Relaxed structures from a DFT study of an ordered monolayer of the thiol C6H6S (R-SH → RS* + H*, R = phenyl, H* on a surface anion) on bare Cu2O(111)

They can include metastable forms, forms that only their symmetry keeps from distorting, and reference structures, such as a clean host or a free molecule. Many lattices were held, and may come from another functional. Learned potentials proposed many of the starting structures, and made any amorphous part.

A slab (18 C, 32 Cu, 18 H, 16 O and 3 S atoms), relaxed in rev-vdW-DF2 with the first 24 atoms held:
87
Lattice="0 10.3618 0 -5.9824 0 0 0 0 36" pbc="T T F"
O -2.482 1.739 1
O -5.474 6.92 1
Cu -1.04 2.603 1.627
Cu -4.031 7.784 1.627
Cu -2.604 0.077 1.687
Cu -3.858 2.662 1.716
Cu -5.595 5.258 1.687
Cu -0.867 7.843 1.716
O -5.477 3.472 2.111
O -2.486 8.653 2.111
Cu -2.011 4.684 2.224
Cu -5.002 9.865 2.224
O -0.15 0.395 3.472
O -3.141 5.576 3.472
Cu -5.933 3.676 3.914
Cu -2.941 8.857 3.914
Cu -4.649 1.229 4.211
Cu -1.657 1.218 4.158
Cu -4.649 6.399 4.158
Cu -1.658 6.41 4.211
Cu -3.211 3.872 4.253
Cu -0.219 9.053 4.253
O -3.14 2.11 4.836
O -0.149 7.291 4.836
O -0.25 3.873 5.758
O -3.215 8.999 5.773
Cu -1.786 4.718 6.445
Cu -0.23 2.129 6.486
Cu -4.691 4.71 6.461
Cu -3.251 7.278 6.491
Cu -4.697 9.868 6.517
Cu -1.723 9.898 6.467
Cu -3.238 2.032 6.691
Cu -0.268 7.269 6.683
O -0.219 0.374 7.201
O -3.234 5.593 7.282
O -0.381 7.21 8.544
O -3.331 1.998 8.554
Cu -4.882 3.129 8.676
Cu -1.821 3.133 8.694
H -0.404 5.186 8.707
Cu -3.144 0.151 8.788
H -1.165 7.746 8.829
Cu -4.672 7.996 8.889
Cu -0.207 0.894 9.013
O -0.379 4.273 9.083
Cu -3.379 5.242 9.146
O -2.949 8.691 9.28
H -2.794 8.622 10.25
Cu -4.926 6.403 10.937
S -0.72 1.649 10.992
Cu -0.535 9.831 11.047
H -3.803 0.873 11.101
S -4.023 4.417 11.051
H -1.138 5.036 11.386
S -0.389 7.827 11.769
C -4.202 0.943 12.119
C -5.522 1.368 12.329
C -1.575 4.827 12.365
C -2.916 4.46 12.458
H -2.386 0.257 13.027
C -3.404 0.607 13.211
H -3.89 7.29 13.23
C -0.808 4.917 13.526
H -5.756 5.249 13.451
C -5.918 8.006 13.491
C -0.016 1.537 13.641
C -3.447 4.07 13.697
H -1.028 1.912 13.805
H -4.468 3.697 13.757
C -4.652 7.616 13.946
H -1.905 8.69 14.064
C -0.908 8.412 14.414
C -3.889 0.727 14.515
C -5.18 1.216 14.725
C -1.347 4.602 14.774
C -2.665 4.146 14.85
C -4.375 7.602 15.315
H -3.257 0.452 15.364
H -5.566 1.339 15.74
H -0.734 4.695 15.674
H -3.394 7.26 15.655
H -3.098 3.848 15.809
C -0.616 8.42 15.778
C -5.344 8.006 16.235
H -1.384 8.735 16.49
H -5.126 7.993 17.305
